DFT results

Q: What does r2SCAN meta-GGA give for Zr2Pd in I4/mcm, tetragonal?
A: The real relative permittivity (n² − k²) at 633 nm is -8.4 and the imaginary part of the dielectric constant at a wavelength of 633 nm is 23.

Task: estimate the r2SCAN+rVV10 result for Cs2PdBrCl5 in I4mm, tetragonal.
Answer: 3p orbital population per Cl atom (occupied states) 5.4 and normalized first moment of the occupied Cl 3p projected density of states about the VBM -1.52 eV

Q: What does r2SCAN meta-GGA give for Pd6ZnSb in P4/mmm, tetragonal?
A: The N(E_F) is 0.71 per eV per atom.

Q: What does r2SCAN shifted to the HSE06 gap give for BaY2ZnO5 in Pnma, orthorhombic?
A: The n(0) is 1.98, the electronic contribution to the dielectric constant is 3.92, the 589 nm refractive index is 2.01, the long-wavelength birefringence is 0.017, the optical birefringence at 589 nm is 0.018 and the Abbe coefficient is 42.

Task: estimate the r2SCAN meta-GGA result for MgCu3Al2 in P4/mmm, tetragonal.
Answer: ⟨q_Bader⟩(Mg) 1.57 e, ⟨q_Bader⟩(Cu) -1.51 e and ⟨q_Bader⟩(Al) 1.47 e

Task: estimate the r2SCAN meta-GGA result for Ce3Tl in Pm-3m.
Answer: 6p orbital population per Tl atom (occupied states) 2.1 and barycentre of the filled part of the Tl 6p band referenced to the Fermi energy -1.23 eV

Task: estimate the r2SCAN meta-GGA result for RbEuBeF6 in P21/m.
Answer: Rb-site V_zz 1.52 ×10²¹ V/m², η of the EFG at Rb 0.40, magnitude of the Rb quadrupole coupling constant 4.89 MHz, maximum rubidium nuclear quadrupole resonance (NQR) frequency 2.51 MHz, Be-site V_zz 0.064 ×10²¹ V/m² and η of the EFG at Be 0.92

Q: What does r2SCAN meta-GGA give for Ba2SrWO6 in Fm-3m, cubic?
A: The 5p orbital population per Ba atom (occupied states) is 5.9, the normalized first moment of the occupied Ba 5p projected density of states about the VBM is -11.26 eV, the 5d orbital population per W atom (occupied states) is 3.0, the normalized first moment of the occupied W 5d projected density of states about the VBM is -3.81 eV, the 2p orbital population per O atom (occupied states) is 5.1 and the normalized first moment of the occupied O 2p projected density of states about the VBM is -1.73 eV.

Q: What does r2SCAN+rVV10 give for Fr2LiTlCl6 in Fm-3m?
A: The ΔH_f is -1.79 eV/atom.

Q: What does r2SCAN meta-GGA give for FePdPt2 in P4/mmm?
A: The mean ε2 over 800–2500 nm (interband only, no Drude term) is 41.

Q: What does r2SCAN + SOC give for PS in P21/c, monoclinic?
A: The spin-splitting energy ΔE (VB) is 0.00 meV, the coefficient α of the SOC-induced valence-band spin splitting is 0.00 eV Å, the spin splitting Δ_CB is 0.00 meV and the linear spin-splitting coefficient of the conduction band is 0.00 eV Å.

Q: What does r2SCAN meta-GGA give for Rb2ZnPdF6 in Fm-3m, cubic?
A: The average volume per atom is 14.9 Å³ per atom.